First-principles data

Compound, Symmetry, Functional, Calculated bandgap energy [eV]
hexagonal U2Nb, P6/mmm, HSE06 hybrid DFT, 0.0